formula	space group	functional	calculated VBM–CBM gap [eV]
Ba1 Cr1 O4 Sr1	P2_1/m	DFT-HSE06	3.53